Computed values

r2SCAN+rVV10 gives CsReCl4 (space group Ama2, orthorhombic) an average volume per atom of 28.8 Å^3/atom.